Calculated properties

Formula & Case & Functional & Remark & Result \\
\hline
reaction AlH(Me-amd)* → Al(Me-amd)* + H* on Al-terminated Ni2Al3(10-11) & Me-amd: N,N'-dimethylacetamidinate & r2SCAN+rVV10//rev-vdW-DF2 & this method puts whole depositions too far uphill & reaction energy (each species adsorbed separately) 0.14 eV \\
hydroxylated rutile SnO$_2$(110) with 4.7 on-top OH and 4.7 bridging OH per square nanometre & reaction O-H* + O-GaEt2* → (O)2GaEt* + C2H6 (later ligand exchange; following O-H* + GaEt3 → O-GaEt2* + C2H6; the grafted Ga is bonded to one O and one OH of the surface), 1.29 nm² slab cell & HSE06-D3(BJ)//r2SCAN+rVV10 & not checked against measurements; sensitive to the slab's thickness & reaction energy (to the separated products, at the best site found) 0.31 eV \\
CH3CNC(CH2)CH2* → CH3CNC(CH)CH2* + H* on Al/Cu-terminated θ-CuAl2(101) & - & RPBE//rev-vdW-DF2 & not checked against measurements & reaction energy (each species adsorbed separately) 0.75 eV \\
the reaction Ti(N(CH3)2)3(Cp)* → Ti(N(CH3)2)2(Cp)* + N(CH3)2* on Si/Ti-terminated C54-TiSi2(131) (axes a < b < c) & - & RPBE//rev-vdW-DF2 & this method puts whole depositions too far uphill; an adsorbate's ring lies on the surface, and has nearly left its metal & reaction energy (each species adsorbed separately) -2.00 eV \\
Si$_3$H$_8$* dissociating to SiH$_3$SiH$_2$SiH$_2$* + H* on Co/Si-terminated CoSi(100) at 3.2 Me-amd/nm² & 1.56 nm² cell, Me-amd: N,N'-dimethylacetamidinate & RPBE//rev-vdW-DF2 & not checked against measurements; it may split as it lands; the layer rearranges into a lower form than its reference; the layer has a lower arrangement that the search missed & reaction energy (each species adsorbed separately) -0.21 eV \\
surface reaction CCHCHCHC* → CCHCHCC* + H* on aluminum-terminated D023-ZrAl$_3$(110) & - & RPBE//rev-vdW-DF2 & not checked against measurements & reaction energy (each species adsorbed separately) 0.32 eV \\
the reaction NH3* → NH2* + H* on Ir(211) precovered with 1.6 (Cp) per nm² & 1.82 nm² cell & RPBE//rev-vdW-DF2 & not checked against measurements & reaction energy (each species adsorbed separately) -0.60 eV \\
clean AlN(000$\bar{1}$) surface with aluminum adatoms in a (2×2) arrangement & reaction GaCl3(g) → GaCl2* + Cl* (dissociative adsorption; GaCl2 goes to the N rest atom and Cl to the Al adatom) at an adatom and the nearest rest atom (bare Al and bare N), 1.00 nm² slab cell & RPBE//r2SCAN+rVV10 & not checked against measurements; other bonds change too & reaction energy (from the separated reactants to the product) -3.85 eV \\